Calculated properties

[harmonic transition-state theory on r2SCAN+rVV10//rev-vdW-DF2] H2* + O* → OH* + H* on Ru(10-11) (remark: the same calculation in rev-vdW-DF2 missed its lab check on barriers): log10 k_fwd (s⁻¹ per site, unit coverages) at 200 °C = 1.7, log10 k_fwd (s⁻¹ per site, unit coverages) at 300 °C = 3.6, log10 k_fwd (s⁻¹ per site, unit coverages) at 400 °C = 4.9, log10(k_rev/s⁻¹) at 300 °C, per site at unit coverages = 2.1
[harmonic transition-state theory on RPBE//rev-vdW-DF2] the reaction MoO((CH3)3CN)* → MoO* + (CH3)3CN* on Mo(321): log10 of the forward rate coefficient in s⁻¹ at 200 °C = 6.3, log10 of the forward rate coefficient in s⁻¹ at 300 °C = 7.5, log10 of the forward rate coefficient in s⁻¹ at 400 °C = 8.3, log10(k_rev/s⁻¹) at 300 °C, per site at unit coverages = 5.4
[harmonic transition-state theory on optB88-vdW//rev-vdW-DF2] the reaction CH3C(C)O* → CH3CO* + C* on Rh(111) (remark: the same calculation in rev-vdW-DF2 missed its lab check on barriers): log10 of the forward rate coefficient in s⁻¹ at 200 °C = 6.5, log10 of the forward rate coefficient in s⁻¹ at 300 °C = 7.6, log10 of the forward rate coefficient in s⁻¹ at 400 °C = 8.4, log10(k_rev/s⁻¹) at 300 °C, per site at unit coverages = 5.8
[harmonic transition-state theory on rev-vdW-DF2] the reaction Ir(CH2CHCH2)(CO)3* + O* → Ir(CH2CHCH)(CO)3* + OH* on Ir(211) (remark: this method missed its lab check on barriers; the barrier may be far too high, as the path may not begin at the reactant's lowest pose; further bonds break past the saddle): log10 k_fwd (s⁻¹ per site, unit coverages) at 200 °C = -5.9, log10 k_fwd (s⁻¹ per site, unit coverages) at 300 °C = -2.6, log10 k_fwd (s⁻¹ per site, unit coverages) at 400 °C = -0.2, log10(k_rev/s⁻¹) at 300 °C, per site at unit coverages = -9.0
[harmonic transition-state theory on rev-vdW-DF2] the reaction cyclo[CH2CH2CH2CH2CH2]* → cyclo[CH2CH2CH2CH2CH]* + H* on Al/Ni-terminated NiAl(110) (remark: this method missed its lab check on barriers): log10 of the forward rate coefficient in s⁻¹ at 200 °C = -0.2, log10 of the forward rate coefficient in s⁻¹ at 300 °C = 1.9, log10 of the forward rate coefficient in s⁻¹ at 400 °C = 3.4, log10(k_rev/s⁻¹) at 300 °C, per site at unit coverages = 7.7, reactive sticking coefficient at 300 °C (log10) = -10.4
[harmonic transition-state theory on optB88-vdW//rev-vdW-DF2] the reaction Co(CH2CHCH2)(CO)3* → Co(CH2CHCH)(CO)3* + H* on Co/Si-terminated CoSi(100) (remark: the same calculation in rev-vdW-DF2 missed its lab check on barriers): log10 of the forward rate coefficient in s⁻¹ at 200 °C = 9.1, log10 of the forward rate coefficient in s⁻¹ at 300 °C = 10.0, log10 of the forward rate coefficient in s⁻¹ at 400 °C = 10.6, log10(k_rev/s⁻¹) at 300 °C, per site at unit coverages = 7.1, reactive sticking coefficient at 300 °C (log10) = 0.0
[harmonic transition-state theory on rev-vdW-DF2] MoO2Cl2* → MoOCl2* + O* on the Mo/Si-terminated (110) surface of tetragonal MoSi2 (remark: this method missed its lab check on barriers; it probably has a faster way to split): log10 of the forward rate coefficient in s⁻¹ at 200 °C = 9.4, log10 of the forward rate coefficient in s⁻¹ at 300 °C = 10.1, log10 of the forward rate coefficient in s⁻¹ at 400 °C = 10.6, log10(k_rev/s⁻¹) at 300 °C, per site at unit coverages = 7.4, reactive sticking coefficient at 300 °C (log10) = 0.0
[harmonic transition-state theory on optB88-vdW//rev-vdW-DF2] dissociation of adsorbed NH into adsorbed H and N on Co/Si-terminated CoSi2(110) (remark: the same calculation in rev-vdW-DF2 missed its lab check on barriers): log10 of the forward rate coefficient in s⁻¹ at 200 °C = -3.2, log10 of the forward rate coefficient in s⁻¹ at 300 °C = -0.4, log10 of the forward rate coefficient in s⁻¹ at 400 °C = 1.6, log10(k_rev/s⁻¹) at 300 °C, per site at unit coverages = 6.5
[harmonic transition-state theory on rev-vdW-DF2] CH3CH2C(ads) → CH3CHC(ads) + H(ads) on the Pt(111) surface (remark: this method missed its lab check on barriers): log10 of the forward rate coefficient in s⁻¹ at 200 °C = 3.8, log10 of the forward rate coefficient in s⁻¹ at 300 °C = 5.4, log10 of the forward rate coefficient in s⁻¹ at 400 °C = 6.5, log10(k_rev/s⁻¹) at 300 °C, per site at unit coverages = 6.2
[harmonic transition-state theory on RPBE//rev-vdW-DF2] BBB* dissociation to B2* + B* on the NiSi(111) surface exposing both Ni and Si (remark: the surface itself rearranges; the saddle has no imaginary mode on a rigid slab; the barrier may be too low, as DFT didn't follow the whole path): log10 of the forward rate coefficient in s⁻¹ at 200 °C = 4.9, log10 of the forward rate coefficient in s⁻¹ at 300 °C = 6.4, log10 of the forward rate coefficient in s⁻¹ at 400 °C = 7.3
[harmonic transition-state theory on RPBE//rev-vdW-DF2] the reaction cyclo[CCH2CH2CHCHCH2CH2CH]* → cyclo[CCH2CHCHCHCH2CH2CH]* + H* on Si-terminated IrSi(011) (axes b < a < c): log10 of the forward rate coefficient in s⁻¹ at 200 °C = 13.0, log10 of the forward rate coefficient in s⁻¹ at 300 °C = 13.1, log10 of the forward rate coefficient in s⁻¹ at 400 °C = 13.1, log10(k_rev/s⁻¹) at 300 °C, per site at unit coverages = 10.0